{"formula": "CH2C(C)C(CHC)CHCHCC adsorbed on Ru(10-11)", "xc": "r²SCAN+rVV10//rev-vdW-DF2", "remark": "the same calculation in rev-vdW-DF2 missed its lab check", "formation energy (against CH4(g) and H2(g)) [eV]": 10.13}
{"formula": "interstitial Cl in a-InGaZnO4 at a reduced density of 5.24 g/cm³", "case": "site with chloride when q = -1, Cl–Zn and Cl–In bond lengths 2.47 and 2.68 Å respectively, n-type limit with E_F at the CBM, vs. 1/2 Cl2", "xc": "HISS", "remark": "a learned potential made the glass; not checked against measurements; one site in one model", "formation energy (charge -1) [eV]": -1.77}
{"formula": "Mo(C2H5)F2 adsorbed on Mo(110)", "xc": "rev-vdW-DF2", "remark": "this method missed its lab check", "formation energy (against Mo(s), CH4(g), HF(g) and H2(g)) [eV]": -0.80}